[PBEsol on r2SCAN geometries] substitutional sodium on an nickel site in a-Ni55W45, mean over sites (remark: not checked against measurements; a learned potential made the glass; only 1 site gave a value; sites were chosen for an easy hop of the host's atom): dopant–vacancy pair binding energy, adjacent Ni vacancy, positive if attractive = -0.58 eV
[r2SCAN meta-GGA] substitutional palladium on an nickel site in a-Ni50Ta50, mean over sites (remark: not checked against measurements; a learned potential made the glass; only 2 sites gave a value; sites were chosen for an easy hop of the host's atom): dopant–vacancy pair binding energy, adjacent Ni vacancy, positive if attractive = 0.20 eV, vacancy exchange barrier with a neighboring Ni vacancy = 1.51 eV
[RPBE on r2SCAN geometries] V-for-Ni substitution in amorphous Ni50Zr50, mean over sites (remark: not checked against measurements; a learned potential made the glass; only 1 site gave a value; sites were chosen for an easy hop of the host's atom): dopant–vacancy pair binding energy, adjacent Ni vacancy, positive if attractive = -0.20 eV, vacancy exchange barrier with a neighboring Ni vacancy = 0.44 eV
[PBEsol on r2SCAN geometries] substitutional indium on an nickel site in a-Ni50Ta50, mean over sites (remark: not checked against measurements; a learned potential made the glass; only 2 sites gave a value; sites were chosen for an easy hop of the host's atom): dopant–vacancy pair binding energy, adjacent Ni vacancy, positive if attractive = 0.30 eV